Simulation summary

With r2SCAN, we obtain for vanadium cobalt silicide (V5CoSi2) (space group P-4m2) (+3.6% uniaxial strain along [110], other dimensions held) a mean distance to the nearest neighbour of 2.395 Å, a shortest distance from Si to its first shell of neighbours of 2.585 Å and a longest distance from Si to its first shell of neighbours of 2.649 Å.